## RbCaCl3 (space group I4/mcm)
r²SCAN+rVV10 shifted to the HSE06 gap results
direct absorption edge (α = 1 μm⁻¹): 6.84 eV
calculated excess of the optical onset over the energy gap: 0.11 eV
direct absorption edge (α = 10 μm⁻¹): 7.39 eV
optical absorption coefficient for vertical transitions at a wavelength of 589 nm: 0.00 per μm
ideal solar cell efficiency η (thickness L = 0.5 μm, direct absorption): 0.0 %

## LuCmSe3 (space group Cmcm)
r²SCAN+rVV10 results
shortest Lu–Se distance: 2.72 angstrom
Cm–Se nearest-neighbor distance: 2.88 angstrom

## RbNpF6 (space group R-3, rhombohedral)
r²SCAN results
me* (DOS): 37 mₑ
effective density of states for electrons at T = 300 K: 5.6e+21 cm⁻³
energy distance to the next-lowest conduction band with the same spin orientation: 0.00 eV
opposite-spin CB edge relative to the overall CB minimum: 0.47 eV
density-of-states mass md* for holes: 27 mₑ
effective density of states at the valence band edge at 300 K: 3.4e+21 cm⁻³

## AuSe6Cl2 (space group P-1, triclinic)
r²SCAN+rVV10 results
magnetic moment: 0.0 μB per atom